DFT results

monoclinic Tl2HSBr (P21/m, No. 11), (100) facet, 12.0 Å slab / r2SCAN+rVV10+SOC / E_vac − E_VBM: 5.2 eV